Computed values

Formula, Symmetry, System, Method, Result, measured
Suzuki phase CdNa6Cl8, -, -, PBEsol+D3(BJ), volume 22.2 Å³/atom, -
CsTlClI, P4mm, "(110) surface, 10.2 Å film", PBEsol, ionization energy 4.89 eV, -
Cu2S(0 0 1) surface, P43212, thickness t = 10.4 Å, HSE06, electron affinity 3.09 eV, Cu2S (phase not stated): electron affinity 4.3 eV
Y4SeSTe4, Imm2, "neutral Y vacancy (next to 1 S and 2 Se), 30-atom cell, from the pure elements", SevenNet-0 (machine-learned potential), defect formation energy 3.92 eV, -